DFT results

Within SCAN+rVV10, Sc2SiSe (R-3m, rhombohedral) is found to have a density of electronic states g(E) within roughly 0.2 eV on either side of the Fermi level of 0.190 states/eV per atom and an average Fermi velocity of 5.557 10⁵ m/s.

Within PBEsol+SOC, Co7Fe2 (P-31m, trigonal) is found to have a density of electronic states g(E) within roughly 0.2 eV on either side of the Fermi level of 1.057 states/eV per atom, a largest on-site spin moment of 2.427 μB and a max. abs. orbital moment on a single atom of 0.076 μB.

Within MACE-MPA-0 (machine-learned potential), Pt4Si5 (I4/mmm) (remark: doubtful: it relaxed to a cell whose proportions differ from the given one's by over 8%) is found to have an elastic constant C11 of 222.0 GPa, an elastic constant C12 of 187.3 GPa, an elastic constant C13 of 123.6 GPa, an elastic constant C33 of 109.0 GPa and an elastic constant C44 of -114.8 GPa.

HgPtSr2 (R3m, rhombohedral) was studied in PBEsol, where its formation energy from the elements equals -0.5 eV/atom.

Mn2Pt3Zn (P-3m1) was studied in BEEF-vdW (remark: not the ground state), where its density of electronic states g(E) within roughly 0.4 eV on either side of the Fermi level equals 0.496 states/eV per atom, its spin polarization near E_F equals -28.55 % and its largest on-site spin moment equals 3.929 μB.

ordered CsPbI0.75Cl2.25 (Pm, monoclinic) (+1% isotropic strain within the (100) plane) was studied in PET-OMat-S (machine-learned potential), where its energy difference ΔE with respect to the unstrained lattice equals 0.438 meV/atom and its avg. in-plane stress (+ = tension) equals 0.177 GPa.

Within MS2, ordered GeS0.5Se0.5 (Pmn2_1, orthorhombic) (+1.6% isotropic strain within the (010) plane) is found to have a directional harmonic mean hole mass ⟨1/m_h*⟩⁻¹ of 2.558 m_0.

CsBiSe2 (R-3m, rhombohedral) was studied in PET-OMat-S (machine-learned potential), where its bulk modulus B_0 equals 30 GPa.